According to r2SCAN+rVV10, a film of nickel (111) (Fm-3m) on gallium nitride (0001)A (P6_3mc) has a d_min (film–substrate) of 1.75 Å and an interface dipole barrier of -0.809 eV.

According to r2SCAN+rVV10, a film of Ti3InN (100) (Pm-3m) on strontium sulfide (100) (Fm-3m) has a d_min (film–substrate) of 2.70 Å and an interface dipole barrier of 2.08 eV.

According to r2SCAN+rVV10, a film of platinum (110) (Fm-3m) on silver hexafluoroantimonate (110) (Ia-3) has a d_min (film–substrate) of 2.23 Å and an interface dipole barrier of -2.53 eV.

At the r2SCAN+rVV10 level, a film of niobium nitride (10-10) (P-6m2) on tantalum nitride (10-10) (P-6m2) shows a d_min (film–substrate) of 2.22 Å.

According to r2SCAN+rVV10, a film of YZn (100) (Pm-3m) on calcium oxide (100) (Fm-3m), lattice match 2 has a d_min (film–substrate) of 2.12 Å and an interface dipole barrier of 2.40 eV.

According to r2SCAN+rVV10, a film of MgCu2 (110) (Fd-3m) on indium oxide (110) (Ia-3) has a d_min (film–substrate) of 1.93 Å and an interface dipole barrier of -0.185 eV.

At the r2SCAN+rVV10 level, a film of tungsten mononitride (0001) (P-6m2) on cadmium fluoride (111) (Fm-3m) shows a d_min (film–substrate) of 2.00 Å and an interface dipole barrier of 0.344 eV.

According to r2SCAN+rVV10, Fm-3m Au(110) on Cmcm Sr2Ta2O7(010) has a d_min (film–substrate) of 2.53 Å and an interface dipole barrier of 0.575 eV.

According to r2SCAN+rVV10, a film of niobium (110) (Im-3m) on lithium fluoride (100) (Fm-3m) has a d_min (film–substrate) of 2.48 Å and an interface dipole barrier of 2.30 eV.

At the r2SCAN+rVV10 level, a film of platinum digermanide (010) (Pnnm) on aluminum nitride (10-10) (P6_3mc) shows a d_min (film–substrate) of 1.95 Å and an interface dipole barrier of 0.459 eV.

At the r2SCAN+rVV10 level, Fm-3m Al(111) on Fm-3m K2Te(111), fit 2 shows a d_min (film–substrate) of 3.24 Å and an interface dipole barrier of 2.34 eV.

At the r2SCAN+rVV10 level, a film of ruthenium dioxide (100) (P4_2/mnm) on cadmium fluoride (110) (Fm-3m) shows a d_min (film–substrate) of 2.05 Å and an interface dipole barrier of 1.71 eV.

At the r2SCAN+rVV10 level, a film of tantalum hemicarbide (10-10) (P-3m1) on boron arsenide (110) (F-43m) shows a d_min (film–substrate) of 2.14 Å and an interface dipole barrier of -0.368 eV.

At the r2SCAN+rVV10 level, a film of SrMg (110) (Pm-3m) on strontium fluoride (111) (Fm-3m), lattice match 4 shows a d_min (film–substrate) of 2.19 Å and an interface dipole barrier of 1.01 eV.

At the r2SCAN+rVV10 level, a film of PdCoO2 (01-12) (R-3m) on gallium oxide (100) (C2/m) shows a d_min (film–substrate) of 1.90 Å and an interface dipole barrier of 0.428 eV.

At the r2SCAN+rVV10 level, a film of strontium titanate (100) (Pm-3m) on silicon (100) (Fd-3m) shows a d_min (film–substrate) of 1.73 Å and an interface dipole barrier of -3.86 eV.

At the r2SCAN+rVV10 level, a film of Nb3Se4 (10-10) (P6_3/m) on tin dioxide (110) (P4_2/mnm) shows a d_min (film–substrate) of 2.20 Å and an interface dipole barrier of -2.49 eV.

According to r2SCAN+rVV10, a film of BaMoO3 (110) (Pm-3m) on boron arsenide (110) (F-43m) has a d_min (film–substrate) of 1.41 Å and an interface dipole barrier of -1.89 eV.

At the r2SCAN+rVV10 level, a film of silica (10-10) (P3_221) on Ge4As2Te7 (0001) (R-3m) shows a d_min (film–substrate) of 2.27 Å.

According to r2SCAN+rVV10, a film of hafnium ditelluride (0001) (P-3m1) on alumina (0001) (R-3c) has a d_min (film–substrate) of 3.13 Å and an interface dipole barrier of -0.531 eV.

At the r2SCAN+rVV10 level, a film of NbPd3 (112) (I4/mmm) on tin dioxide (100) (P4_2/mnm), lattice match 2 shows a d_min (film–substrate) of 1.82 Å and an interface dipole barrier of -1.48 eV.

According to r2SCAN+rVV10, Fm-3m AcH2(110) on Pna21 ZnCl2(010) has a d_min (film–substrate) of 2.16 Å and an interface dipole barrier of -2.88 eV.

According to r2SCAN+rVV10, a film of hafnium carbide (100) (Fm-3m) on zinc sulfide (110) (F-43m), lattice match 2 has a d_min (film–substrate) of 1.84 Å and an interface dipole barrier of -0.658 eV.

According to r2SCAN+rVV10, Fm-3m NbN(100) on Fm-3m NaI(100) has a d_min (film–substrate) of 3.30 Å and an interface dipole barrier of 0.549 eV.